Calculated properties

quadruple perovskite TmCu3Mn4O12 | r2SCAN meta-GGA | shear modulus G 115 GPa | elastic modulus 296 GPa
Ta3Be2 in #127, (110) surface plane | r2SCAN meta-GGA | specific surface energy 3.0 J m⁻²
wurtzite aluminum antimonide | a fit to the RPA's screening (on r2SCAN's bands) | inverse screening length μ 1.13 Å⁻¹
Sr-åkermanite (strontium magnesium disilicate) in #113, (001) surface plane | r2SCAN meta-GGA | specific surface energy 1.2 J m⁻²
Tb3Ag3Ga8 in #71 | r2SCAN meta-GGA | atomic volume 19 Å^3/atom
In3VO6 in Ia-3, gap: own, wavelength: 589, thickness: 50 | r2SCAN+U | calculated absorption onset offset E_onset − Eg 1.50 eV | calculated Kane energy at the minimum direct band gap 0.00 eV | optical constant n at 589 nm 2.24 | birefringence at a wavelength of 589 nm 0.000
Mg2CdZnO4 in #31 | HSE06 hybrid DFT | calculated minimum vertical gap between the valence and conduction bands 3.14 eV | calculated Eg^SOC 3.14 eV
BiScS3 in #62 | HSE06 hybrid DFT | calculated minimum vertical gap between the valence and conduction bands 2.54 eV
HoPtAs in #194 | rev-vdW-DF2 (remark: 4f moments left out) | magnetization M 0.0 μB per atom
CaZrAs2 in #141, spin-orbit: if heavy | anisotropic Eliashberg theory in r2SCAN | anisotropic Eliashberg Tc (r2SCAN, with any spin-orbit correction) 0.0 K
Ta2Ni9Cu in #123, (113) surface plane | r2SCAN meta-GGA | specific surface energy 2.4 J m⁻²
La3InTe6 in #58 | r2SCAN+rVV10 | lowest optical phonon frequency at Γ -17 cm^-1 | maximum phonon frequency ω_max at Γ (with NAC) 208 cm^-1
YPd3S4 in #223 | anisotropic Eliashberg theory in r2SCAN | superconducting transition temperature from anisotropic Eliashberg theory with the r2SCAN functional 2.3 K
Nb3Se2 in #139 | PBEsol with the coupling to phonons, with spin-orbit coupling | γ (with SOC) 5.75 mJ/(mol K²)
indium monosulfide (InS) in #194 | TASK | calculated difference between the minimum direct gap and the fundamental gap with the TASK functional 0.00 eV
BaCaSn in Pnma | phonons at Γ and the response to a field (r2SCAN+rVV10) | low-frequency dielectric constant used as input to AMSET 25.5 | effective PO phonon energy ħω_PO 15 meV
SrPd3O6 in #65 | r2SCAN meta-GGA | crystallographic density Dx 6.89 g/cm3 | energy relative to the most stable decomposition products -2 meV per atom | cohesive energy 4.21 eV per atom | DOS at EF 0.07 per eV per atom
Mg4HgS5 in #160 | r2SCAN+rVV10 | magnetization M 0.0 μB per atom
Sr2ZnAl3 in Cm, (001) surface | r2SCAN meta-GGA | specific surface energy 0.6 J m⁻²
MgMo2O4 in Fd-3m | r2SCAN+U, with HSE06's ε∞ | static εr 9
calcium orthostannate (Ca2SnO4) in #64 | HSE06 hybrid DFT | ΔEf -2.5 eV per atom
Ta8Os in #148, (11-20) surface plane | r2SCAN+rVV10 | specific surface energy 3.4 J m⁻²
Ho3InN in #221 | r2SCAN meta-GGA | shear modulus G 74 GPa | elastic modulus 177 GPa
CuPt-ordered Ga2AsP in R3m | r2SCAN, without spin-orbit coupling, at 300 K | electron density-of-states effective mass 0.19 m0 | m*_DOS,h 0.90 m0